We ran DFT-r2SCAN on tetragonal ThPt2Ge2 (#129) and found that its E_f is -0.99 eV atom⁻¹.